{"formula": "PbZnTe2", "sg": "P-6m2", "xc": "PBE+D3(BJ)", "me* [m0]": 0.10}